DFT results

At the rev-vdW-DF2 level, TiF4 on unpassivated TiN(100) (non-dissociative adsorption, θ = 0.86 nm⁻²) shows a shortest Ti-N bond length between adsorbate and surface of 1.88 Å.